We ran ωB97X-D3(BJ) on the reactant complex (RC) for Ta(CH3)3Cl2 + CH3C(O)OH → Ta(CH3C(O)O)(CH3)3Cl + HCl (protolysis, gas phase) (in the singlet electronic state) and found that its S − ΣS(free reactants) at 298 K, 1 bar is -168.6 J/(mol K) and its Hirshfeld charge of the first reactant fragment is -0.15 e.
We ran LAK on r2SCAN geometries on an O atom (bonded to 1 In and 2 Zn; 3.69 Å from the defect) at an O vacancy with one H 3.2 Å away (charge -1; as H on metal; the missing O was bonded to 2 In, 1 Ga and 1 Zn; the metals nearest to the vacant site are Ga at 1.5 Å, In at 1.9 Å, In at 2.1 Å, Ga at 3.7 Å and In at 3.8 Å) in amorphous In-Ga-Zn-O (In:Ga:Zn = 4:1:1) (remark: such values missed their lab check; a learned potential made the glass; it may ionize in a larger cell; metals trap two of the electrons, and in HSE06 such forms are almost never as stable as charge +1; includes a lasting rearrangement of the glass) and found that its NQCC C_Q for ¹⁷O is 4.27 MHz.
We ran r2SCAN meta-GGA on the B-Hf pair (B_Si–Hf_Si) in alpha-quartz silicon dioxide (global-minimum configuration found for each charge state) (remark: not checked against measurements) and found that its lowest principal value of the elastic dipole tensor for q = -1, EF = E_VBM (positive = expansive) is -2.7 eV, its middle eigenvalue of the elastic dipole tensor, charge state -1, EF at the valence band maximum (positive for lattice expansion) is 0.8 eV and its P1 in the -1 charge state for EF = Ev (elastic dipole principal values ordered P1 ≥ P2 ≥ P3, positive for dilatation of the crystal) is 7.9 eV.
We ran HSE06 hybrid DFT on the K interstitial in rhombohedral antimony tritelluride (remark: a lower state may be missing; this method missed its lab check) and found that its highest stable defect charge state is 1 e and its lowest stable defect charge state is 0.00 e.
We ran rev-vdW-DF2 on SiOC(CH3)(CHC(CH3)(O))(a) fragmentation to acac(a) + Si(a) on (100)-oriented iridium (acac: acetylacetonate) (remark: the barrier may be too low, as DFT didn't follow the whole path) and found that its r(O···Si) of the scissile bond in the transition structure is 2.35 Å, its rigid-slab imaginary frequency at the first-order saddle point, given as a positive number is 63 1/cm, its Q_ads^TS (Bader, net) is 0.36 e and its ZPE correction to Ea,fwd is 0.02 eV.
When an H atom (of a hydroxyl; nearest O at 0.975 and 2.21 Å; its O has Zn at 2.02 Å (which has 4 O), Zn at 2.06 Å (5 O), Zn at 2.06 Å (4 O)) at interstitial H (charge +1; as a hydroxyl; nearest metals Zn at 2.4 Å, Zn at 2.4 Å, Zn at 2.5 Å, Zn at 2.6 Å and Zn at 2.8 Å) in amorphous Ga-Zn-O with Ga:Zn = 1:5 is calculated with HSE06 on r2SCAN geometries (remark: such values missed their lab check, which had only other elements; a learned potential made the glass; includes a lasting rearrangement of the glass), the quadrupolar coupling C_Q(²H) is 0.273 MHz and the asymmetry parameter η of the electric field gradient tensor is 0.02.
We ran PBE0-D3(BJ) on r2SCAN+rVV10 geometries on the reaction Si-O + CH3OH → Si-OCH3 + H-O of one molecule with one Si-O bond in B/P co-doped amorphous silica (3 B and 2 P per 14 Si, Si28B6P4O75 supercell) (single site chosen for a low-energy product: bond length 1.64 Å, Si under attack bound to 4 O, departing O bound to 1 P and 1 Si with a bond angle of 137°) (remark: not checked against measurements; the glass is a bond-switching model) and found that its energy of the pre-reaction complex relative to the gas-phase molecule and the bare glass is -0.54 eV.
When interstitial Fe in monoclinic ZrO2 (P21/c) (charge +3, 3 unpaired electrons, no free-carrier scattering, 1e20 defects/cm³, averaged over directions) is calculated with PBEsol (partly with r2SCAN force constants) + T-matrix and Boltzmann transport (remark: the same calculation in r2SCAN missed its lab check on dopants that give free carriers; the defect's scattering is probably a little low; leaves out scattering by the defect's spin or reorientation; the host's anharmonic force constants fit less well than usual), the kL (T = 300 K, boundary scattering length 20 nm) is 4.38 W m⁻¹ K⁻¹, the kL (T = 300 K, boundary scattering length 100 nm) is 6.17 W m⁻¹ K⁻¹ and the kL (T = 300 K, boundary scattering length 1000 nm) is 8.01 W m⁻¹ K⁻¹.
When a Si atom (bonded to 3 O at 1.63 to 1.66 Å and 1 Si at 2.51 Å; 1.4 Å from the defect's centre; 4.8 Å into the amorphous SiO2 from the electrode's outer plane) at an O vacancy (3.8 Å into the amorphous SiO2 from the electrode's outer plane) in a stack of a-SiO2 between two Ru(0001) contacts (1.1 extra O/nm²) is calculated with PBEsol ΔSCF on r2SCAN geometries (remark: atoms' shifts narrowly missed their lab check; one small model of the interface; the frozen core made Si's shifts 12% too large in test molecules), the XPS binding-energy shift of Si 2p from the same atom's defect-free value is -0.86 eV, the initial-state Si 2p binding energy shift relative to the same atom in the defect-free structure is -0.15 eV and the final-state contribution to the Si 2p core-level shift relative to the same atom without the defect is -0.71 eV.
When a defect pair of vanadium substituting for Si and a C vacancy in 4H-carborundum (on the C h site and the Si h site, net spin polarization 1 μB in the 0 charge state and 0 μB in the -1 charge state) is calculated with HISS + one-dimensional multiphonon theory with HSE06 coupling (remark: the spin is unsure; the carrier changes its orbital on the way; from an extrapolated curve; other routes probably dominate; such values missed their lab check badly, and real capture can be far faster), the direct multiphonon hole capture cross-section at room temperature, charge state -1 is 1.5e-21 cm².
We ran ωB97M-V//ωB97X-D3(BJ) on gaseous AsCl(hmds) (name: (bis(trimethylsilyl)amido)chloroarsenic) (remark: not checked against measurements) and found that its adiabatic ionization energy is 6.72 eV.
When the reaction H2* + O* → OH* + H* on Si-terminated Mo5Si3(110) is calculated with rev-vdW-DF2 (remark: this method missed its lab check; DFT didn't follow the whole path), the reaction barrier referenced to the separately adsorbed reactants is 0.90 eV.
When a Ti atom (bonded to 5 N at 2.05 to 2.13 Å and 1 O at 2.14 Å; bonded to the added O; 2.1 Å into the electrode from the electrode's outer plane) at interstitial O (2.3 Å into the electrode from the electrode's outer plane) in a stack of monoclinic HfO2(010) between TiN(001) electrodes is calculated with r2SCAN ΔSCF (remark: atoms' shifts narrowly missed their lab check; one small model of the interface; the stack has a lower, rebuilt form; includes a wider rearrangement of the stack; atoms move off their sites), the XPS binding-energy shift of Ti 2p from the same atom's defect-free value is 0.09 eV.
We ran RPBE//r2SCAN+rVV10 on the reaction Al(DME)* + 3 F* → AlF3(DME)(g) (DME = 1,2-dimethoxyethane) at the added Al atom (originally bonded to 5 F) on alpha-AlF3 (01-12) slab with one surplus AlF3 formula unit on the surface (simulation cell with a 1.92 nm² cross-section parallel to the surface) (remark: not checked against measurements; a state may be metastable) and found that its desorption energy of the etching product is 1.76 eV.
We ran r2SCAN meta-GGA on an In atom (bonded to 6 O; 3.58 Å from the defect) at an O vacancy (charge 0; the missing O was bonded to 1 Ga and 2 Zn; nearest metals Zn at 1.5 Å, Ga at 1.7 Å, Zn at 1.9 Å, Ga at 3.2 Å and In at 3.6 Å) in amorphous In-Ga-Zn-O (In:Ga:Zn = 1:4:1) (remark: such values missed their lab check, which had only other elements; a learned potential made the glass; includes a lasting rearrangement of the glass) and found that its QCC C_Q for In-115 is -116 MHz and its asymmetry parameter η of the electric field gradient tensor is 0.23.
We ran r2SCAN+rVV10 on a single Pd atom adsorbed on clean GaAs(110) (remark: this method missed its lab check on metal adatoms; it lies within the top layers, so is no ordinary adatom) and found that its energy of adsorption from the free atom (negative for stable adsorption) is -3.930 eV.
When an O atom (of a hydroxyl; neighbours Ga at 1.89 Å (which has 4 O), In at 2.16 Å (5 O), In at 2.61 Å (6 O); H at 1.040 Å; 1.04 Å from the defect) at interstitial H (charge +1; as a hydroxyl; nearest metals Ga at 2.4 Å, Ga at 2.7 Å, In at 2.8 Å, In at 2.8 Å and In at 2.8 Å) in amorphous In-Ga-O with In:Ga = 1:1 (1 eV line broadening, absolute energy scale set by the measured peak of ZnO) is calculated with r2SCAN with a full core hole (remark: not checked against measurements; a learned potential made the glass), the O K-edge XAS peak cross-section (1st of 2 peaks) is 0.87 Mb and the O K-edge XANES peak height (absolute cross section, 2nd of 2 peaks) is 1.31 Mb.
When an O atom (bonded to 1 Ga and 2 Zn; 3.50 Å from the defect) at an O vacancy holding one H (charge -1; as H on metal; the missing O was bonded to 1 Ga and 3 Zn; nearest metals Zn at 1.7 Å, Ga at 1.9 Å, Zn at 1.9 Å, Zn at 2.0 Å and Zn at 3.5 Å) in amorphous Ga-Zn oxide (Ga:Zn = 1:2) is calculated with r2SCAN meta-GGA (remark: such values missed their lab check; a learned potential made the glass; it may ionize in a larger cell; metals trap two of the electrons, and in HSE06 such forms are almost never as stable as charge +1), the NQCC C_Q for ¹⁷O is 4.56 MHz and the asymmetry parameter η of the electric field gradient tensor is 0.63.
When a surface O atom (bonded to 5 Mg, and to Al of the adsorbate; 0.3 Å above the adsorbate-free surface's top heavy atom) beside intact adsorbed AlEt3 on pristine MgO (100) facet (adsorbate coverage of 0.71 per nm²) is calculated with HSE06 ΔSCF on r2SCAN+rVV10 geometries (remark: its lab check passed, but had no case like this), the O 1s binding energy (referenced to the vacuum level of the adsorbate-free surface, calibrated to one measured line) is 534.54 eV and the O 1s core-level shift with respect to the substrate line is 0.84 eV.
We ran r2SCAN+rVV10 on GaMe3 adsorbed on AlN(10-10), with one F on each top Al and one H on each top N (molecular adsorption, coverage 1.08 nm⁻²) and found that its adsorption-induced deformation energy of the surface is 0.04 eV, its adsorbate deformation energy is 0.07 eV, its interaction energy of adsorbate and substrate frozen in their adsorbed geometries is -0.85 eV and its nonlocal correlation contribution to the adsorption energy (dispersion) is -0.34 eV.
When the recoil ejection of N from the surface of initially bare Mo(100), then modified (added N: 10.1 per nm²) (kick along the outward normal to the N atom, which has 5 N-Mo bonds to the surface and is outermost, 0.79 nm² cell at 0 K, one trajectory after a recoil of 7.976 eV) is calculated with r2SCAN molecular dynamics, the kinetic energy of N along the surface normal at t = 5.26 fs is 6.84 eV, the kinetic energy of N along the surface normal at t = 11.23 fs is 4.67 eV, the kinetic energy of N along the surface normal at t = 17.38 fs is 2.75 eV, the kinetic energy of N along the surface normal at t = 27.39 fs is 1.28 eV, the kinetic energy of N along the surface normal at t = 43.31 fs is 0.58 eV and the kinetic energy of N along the surface normal at t = 62.54 fs is 0.29 eV.
When an excess chlorine atom in a-Ta50C25N25 (averaged over structural models, excluding tunneling) is calculated with r2SCAN + harmonic transition-state theory (remark: not checked against measurements; a site's energy may be too low, if the glass itself settled; a most stable site has a host atom moved to another place, and a lower one may have been missed; mostly host atoms move at a saddle, so the prefactor is poor; the glass itself settled at a site, which makes this unsure; for H in metallic glasses such barriers are mostly above the measured ones; a learned potential made the glass; may be off by several orders of magnitude), the log₁₀[D(25 °C)/(m²/s)] is -84.0, the log₁₀[D(100 °C)/(m²/s)] is -68.5 and the log₁₀[D(400 °C)/(m²/s)] is -41.1.
When Mg on C's site next to O on C's site in C (Fd-3m) (charge +2, spin 1, about C3v symmetry, nucleus: O with 3 C at 1.58 Å and 1 Mg at 1.77 Å, part of the defect, 3.03 Å from the atom with the most spin) is calculated with HSE06 hybrid DFT, the ¹⁷O isotropic hyperfine coupling constant is 10.1 MHz, the electron–nuclear dipolar coupling constant T for ¹⁷O (A∥ = A_iso + 2T) is 0.12 MHz, the ¹⁷O quadrupole coupling constant is 11.9 MHz, the ηQ is 0.00, the site spin magnetisation (Voronoi-cell integration) is 0.002 electrons and the site-projected net spin of s character (PAW sphere) is -0.002 electrons.
When a surface Al atom (bonded to 6 Ni and 2 Al, and to N of the adsorbate; 0.2 Å above the adsorbate-free surface's top heavy atom) beside intact adsorbed EtNH2 on pristine NiAl (110) facet (adsorbate coverage of 1.08 per nm²) is calculated with PBEsol ΔSCF on r2SCAN+rVV10 geometries (remark: its lab check passed, but had no case like this; its calibration, in a metal, may not carry over), the Al 2p3/2 core-level binding energy (CLBE, Fermi-level reference, aligned to one measured peak) is 72.77 eV.
When the Mo interstitial in zinc-blende boron monophosphide (charge-neutral) is calculated with r2SCAN + T-matrix and Boltzmann transport (remark: this method missed its lab check; may not be converged in the phonon mesh; rough, as an atom is too loosely held to be harmonic), the κph (T = 300 K, n_def = 1 × 10¹⁷ cm⁻³) is 464 W m⁻¹ K⁻¹, the phononic thermal conductivity at room temperature with 1 × 10¹⁸ defects per cubic centimeter is 411 W m⁻¹ K⁻¹, the lattice heat conductivity for 1 × 10¹⁹ defects per cubic centimeter at room temperature is 240 W m⁻¹ K⁻¹ and the phononic thermal conductivity at room temperature with 1 × 10²⁰ defects per cubic centimeter is 72.0 W m⁻¹ K⁻¹.
We ran HSE06 hybrid DFT on an O vacancy with added NH near the interface of amorphous HfO2 on amorphous SiO2 (0.3 Å into the amorphous HfO2 from interface 1) (remark: one site in one model; this method missed its lab check) and found that its (+2/0) charge transition level above the VBM of amorphous HfO2 is 1.11 eV.
When an O atom (bonded to 4 In; 3.69 Å from the defect) at interstitial H (charge +1; as a hydroxyl; nearest metals In at 2.6 Å, In at 2.6 Å, In at 2.6 Å, In at 2.7 Å and In at 2.8 Å) in amorphous-phase In2O3 is calculated with r2SCAN meta-GGA (remark: such values missed their lab check; a learned potential made the glass), the NQCC C_Q for ¹⁷O is -0.80 MHz and the asymmetry parameter η of the electric field gradient tensor is 0.67.
We ran PBEsol with a finer k-mesh on r2SCAN+rVV10 geometries on a shorted capacitor of polar (Pca21) Hf0.5Zr0.5O2 (001) on Ti-ended TiN(111) and under Ta(110) (8 cation planes thick, ordered alloy, rock-salt TiN and bcc Ta strained to fit the film, abrupt single-domain model, polarization counted from cubic fluorite) (remark: not checked against measurements) and found that its excess energy of the P↑ state over the P↓ state is -0.15 J/m2.
When F⁻-induced Si–O bond scission in the SiO2 model cluster Si(OSiH3)2Cl-OSiH3 in water (with 3 extra explicit water molecules and 1 M etchant, via an associative route) is calculated with ωB97M-V/SMD//B3LYP-D4 (remark: this method missed its lab check), the ΔGIM relative to the sum of the isolated reactants (adduct intermediate, T = 25 °C) is -0.5 kJ mol⁻¹ and the ΔGPC relative to isolated reactants (T = 25 °C) is 5.3 kJ mol⁻¹.
When the gas-phase formation of IrF4I2 and HF from IrF5I and HI by protonolysis is calculated with PW6B95-D3(BJ)//ωB97X-D3(BJ) (remark: the same calculation in ωB97M-V missed its lab check on activation energies; strong spin-orbit coupling is left out), the transition-state enthalpy at 298 K relative to the separated reactants, quartet path, step 2 of 2 is -67.9 kJ mol⁻¹.
When a free-standing (111) film of 6 cation layers cut from polar orthorhombic (Pca21) ZrO2 (polar axis c, with 1 × (OH⁻ added on the positive face and H⁺ added on the negative face), doped with 1 La for Zr and 1 interstitial H per 46 Å² cell, dopants in the outermost cation layer at the polarization's positive face) is calculated with PBEsol on r2SCAN+rVV10 geometries (remark: not checked against measurements; sensitive to the arrangement of H), the dopant-induced shift in the vacuum-level step ΔE_vac (P+ surface minus P− surface) is -0.61 eV.
When the gas-phase dissociation Te(NHMe)(NEtMe) → Te(NHMe) + NEtMe is calculated with r2SCAN-D4//ωB97X-D3(BJ) (remark: not checked against measurements), the D_0 is 1.52 eV.